Calculated properties

Q: What does CCSD(T)//ωB97X-D3(BJ) give for the gas-phase ion-pair formation e⁻ + tBuCOOH → CH3C(CH2)(CH3)C(O)OH⁺ (rearranged) + H⁻ + e⁻ (parent molecule: pivalic acid) (remark: not checked against measurements)?
A: The thermochemical threshold at 0 K is 10.49 eV.

Q: What does r2SCAN-D4/SMD//B3LYP-D4 give for the aqueous oxidation of the Ga-As bond of GaCl2(H2O)-AsH2 (a cluster model of GaAs) by Br2 (3 further explicit waters, etchant at 1 mol/L, multistep oxidation) (remark: this method missed its lab check; includes the metal's uptake of water; the metal may hold too few waters)?
A: The free energy of the pre-reaction complex with respect to the isolated reactants at 25 °C is 0.6 kJ mol⁻¹, the Gibbs energy of the first transition state relative to the separated reactants (As-Br forms and Br-Br breaks, 25 °C) is 11.0 kJ/mol, the Gibbs energy of the first intermediate relative to the separated reactants (with the bond whole and no new group other than water on the metal after the oxidant has split, 25 °C) is -119.9 kJ/mol, the Gibbs energy of the second transition state relative to the separated reactants (As-O forms, As-Br breaks and H transfer, 25 °C) is -27.5 kJ/mol, the Gibbs energy of the second intermediate relative to the separated reactants (with the bond whole and no new group other than water on the metal after the oxidant has split, 25 °C) is -131.3 kJ/mol and the Gibbs energy of the third intermediate relative to the separated reactants (with the bond whole and no new group other than water on the metal after the oxidant has split, 25 °C) is -138.4 kJ/mol.

Q: What does binary-encounter-Bethe (BEB) theory on Hartree-Fock orbitals with an ωB97M-V threshold give for gaseous Zr(SH) (name: (sulfanyl)zirconium) (remark: not checked against measurements; Hartree-Fock's electronic state may differ from DFT's; a ground state's spin is unsure)?
A: The total cross section for ionization by electron impact at 8 eV is 0.567 Å², the total cross section for ionization by electron impact at 10 eV is 1.63 Å², the total cross section for ionization by electron impact at 12 eV is 3.10 Å², the total cross section for ionization by electron impact at 15 eV is 5.06 Å², the total cross section for ionization by electron impact at 20 eV is 7.46 Å² and the total cross section for ionization by electron impact at 30 eV is 9.77 Å².

Q: What does r2SCAN on HSE06 geometries give for a F interstitial in bixbyite indium sesquioxide (charge 0, spin 1/2, about C1 symmetry, nucleus: In with 6 O at 2.10 to 2.23 Å, 2.11 Å from the atom with the most spin)?
A: The CQ(¹¹⁵In) is 137 MHz and the spin density integrated over the atom's Voronoi cell is -0.005 electrons.

Q: What does DFT-LDA give for perovskite SrTiO3 with 2 In for Ti and 1 O vacancy in 8 formula units (lowest arrangement found, stress-free, space group P1, pseudocubic axes a ≤ b ≤ c, single domain at 0 K and fixed strain) (remark: the same calculation in r2SCAN+rVV10 missed its lab check; the cell is polar, so this may be a frozen ferroelectric's response; omits the quantum motion that keeps real SrTiO3 non-polar)?
A: The isotropic average of the static dielectric tensor is 83.0, the static dielectric constant along a is 96.9, the b-axis static k value is 90.0 and the static relative permittivity along the c axis is 62.2.

Q: What does r2SCAN+rVV10 give for a surface O atom (bonded to H and Al, and to W of the adsorbate; level with the adsorbate-free surface's top heavy atom) beside intact adsorbed WOCl4 on amorphous Al2O3 with 7.2 OH per nm² (coverage 0.90 per nm²) (remark: one small patch, and a learned potential made the glass; the surface is metastable, as it has a lower form; a bond of the surface opens)?
A: The bond distance R(O–H) is 0.97 Å, the bond distance R(O–Al) is 1.81 Å and the O–W(ads) bond length is 2.22 Å.

Q: What does HSE06 on r2SCAN+rVV10 geometries give for Yb-substituted Pbca ZrO2 (antipolar orthorhombic), Yb/(all cations) = 6.25%, compensating O vacancy site fraction = 1.56% (fully relaxed, single Zr30Yb2O63 SQS) (remark: not checked against measurements; 4f levels left out)?
A: The theoretical Eg (counting any defect levels) is 4.92 eV.

Task: estimate the LAK on r2SCAN geometries result for an O atom (bonded to 2 In, 1 Ga and 1 Zn; 3.52 Å from the defect) at interstitial H (charge +1; as a hydroxyl; nearest metals Zn at 2.5 Å, Zn at 2.5 Å, In at 2.7 Å, Zn at 2.7 Å and In at 3.0 Å) in amorphous mixed oxide of indium, gallium and zinc in the atomic proportions 2:1:3 (remark: such values missed their lab check; a learned potential made the glass).
Answer: ¹⁷O quadrupolar coupling constant C_Q 2.51 MHz